Computed values

Task: estimate the r2SCAN result for Al4CO4 [Cmc21].
Answer: calculated density 2.74 g/cm3, E_compound − E_competing phases -2 meV/atom and cohesive energy per atom 6.21 eV per atom

Q: What does r2SCAN give for Li2ZrN2 (lithium zirconium nitride) [P-3m1]?
A: The calculated density is 4.37 g/cm3, the E_compound − E_competing phases is -114 meV/atom and the cohesive energy per atom is 5.00 eV per atom.

Task: estimate the r2SCAN result for Co3In2Ge2 [Immm].
Answer: calculated density 8.68 g/cm3, E_compound − E_competing phases 165 meV/atom, cohesive energy per atom 3.72 eV per atom and DOS(E_F) 0.43 per eV per atom

Measurements on SrSiO3 (monoclinic, C2/c) find a density of 3.65 g/cm³.
Task: estimate the r2SCAN result for delta′-strontium metasilicate [P21/c].
Answer: calculated density 3.98 g/cm3, E_compound − E_competing phases 26 meV/atom and cohesive energy per atom 6.24 eV per atom

Q: What does r2SCAN give for NaBa3SbO6 [R-3c]?
A: The calculated density is 5.94 g/cm3, the E_compound − E_competing phases is -104 meV/atom and the cohesive energy per atom is 4.96 eV per atom.

In the lab, PbTe (Fm-3m) shows a density of 8.2459 g/cm³ (cubic) and a cohesive energy of 465 kJ/mol (heats of formation).
Q: What does r²SCAN+rVV10 give for rock-salt lead monotelluride?
A: The calculated density is 8.13 g/cm3 and the cohesive energy per atom is 3.29 eV per atom.

Q: What does r2SCAN give for NaMgBO3 [C2/c]?
A: The calculated density is 2.97 g/cm3, the E_compound − E_competing phases is -5 meV/atom and the cohesive energy per atom is 5.54 eV per atom.

Task: estimate the r²SCAN+rVV10 result for anti-K2NiF4-type Ba4As2O.
Answer: calculated density 5.23 g/cm3, E_compound − E_competing phases -26 meV/atom and cohesive energy per atom 4.36 eV per atom

In the lab, Pt12Si5 (P4/n) shows a density of 16.83 g/cm³ (α, high-temperature, Pt12Si5 type).
Task: estimate the r2SCAN result for alpha-Pt12Si5.
Answer: calculated density 16.35 g/cm3, E_compound − E_competing phases 92 meV/atom, cohesive energy per atom 5.99 eV per atom and DOS(E_F) 0.31 per eV per atom

In experiments on ScSi (Cmcm), the density is 3.363 g/cm³ (X-ray).
Task: estimate the r2SCAN result for ScSi (scandium monosilicide) [Fm-3m].
Answer: calculated density 2.96 g/cm3, cohesive energy per atom 4.72 eV per atom and DOS(E_F) 0.84 per eV per atom

Task: estimate the r2SCAN result for Sc4AgAl3 [Pmmm].
Answer: calculated density 3.92 g/cm3, E_compound − E_competing phases 10 meV/atom, cohesive energy per atom 4.14 eV per atom and DOS(E_F) 0.66 per eV per atom

Task: estimate the r²SCAN+U+rVV10 result for sarcopside-type trinickel bis(orthophosphate) [P21/c].
Answer: calculated density 4.44 g/cm3 and E_compound − E_competing phases -24 meV/atom

Q: What does r²SCAN+U give for Mo4O11 [Pmc21]?
A: The calculated density is 3.99 g/cm3, the E_compound − E_competing phases is 9 meV/atom and the DOS(E_F) is 0.02 per eV per atom.

Q: What does r2SCAN give for sodalite-type Sr4Al6O12Te?
A: The calculated density is 3.33 g/cm3, the E_compound − E_competing phases is -14 meV/atom and the cohesive energy per atom is 6.06 eV per atom.

Q: What does revTPSS give for Nb2Ni3Ge [P63/mmc]?
A: The calculated density is 9.19 g/cm3 and the DOS(E_F) is 1.32 per eV per atom.

Task: estimate the PBEsol result for Y4GeS3 [R-3m].
Answer: calculated density 5.08 g/cm3, E_compound − E_competing phases 57 meV/atom and DOS(E_F) 0.29 per eV per atom

Task: estimate the r²SCAN+rVV10 result for Na2S4O6·2H2O [C2].
Answer: calculated density 2.22 g/cm3, E_compound − E_competing phases 41 meV/atom and cohesive energy per atom 3.91 eV per atom

Q: What does r²SCAN+rVV10 give for MgCoNi [Amm2]?
A: The calculated density is 6.09 g/cm3, the E_compound − E_competing phases is 33 meV/atom, the cohesive energy per atom is 3.96 eV per atom and the DOS(E_F) is 0.62 per eV per atom.

Experiment gives AlSb (F-43m) a density of 4.28 g/cm³ and a cohesive energy of 160 kcal/mol, or 3.47 eV per atom (ZnS type, atomization enthalpy at 298 K, thermochemical cycle).
Task: estimate the r2SCAN result for AlSb (aluminium antimonide).
Answer: calculated density 4.19 g/cm3, E_compound − E_competing phases -270 meV/atom and cohesive energy per atom 3.34 eV per atom

Experiment gives Ti2AlN (P63/mmc) a density of 4.3 g/cm³.
Q: What does r2SCAN give for Ti2AlN MAX phase?
A: The calculated density is 4.34 g/cm3, the E_compound − E_competing phases is -41 meV/atom, the cohesive energy per atom is 5.73 eV per atom and the DOS(E_F) is 0.46 per eV per atom.

Experiment gives ZnS (F-43m) a density of 4.1 g/cm³ (sphalerite) and a cohesive energy of 609 kJ/mol (zinc blende).
Task: estimate the r²SCAN+rVV10 result for sphalerite (zinc monosulfide).
Answer: calculated density 4.18 g/cm3 and cohesive energy per atom 3.35 eV per atom

Q: What does r2SCAN give for FeB-type zirconium monogermanide?
A: The calculated density is 7.23 g/cm3, the E_compound − E_competing phases is -27 meV/atom, the cohesive energy per atom is 5.65 eV per atom and the DOS(E_F) is 0.17 per eV per atom.

Measurements on Ta4AlC3 (P63/mmc) find a density of 13.2 g/cm³ (β (413 MAX phase), theoretical density from lattice parameters).
Task: estimate the OFR2 result for Ta4AlC3 MAX phase.
Answer: calculated density 12.86 g/cm3 and DOS(E_F) 0.34 per eV per atom

Q: What does r²SCAN+rVV10 give for NaSbI4 [P2/c]?
A: The calculated density is 4.57 g/cm3, the E_compound − E_competing phases is 47 meV/atom and the cohesive energy per atom is 2.31 eV per atom.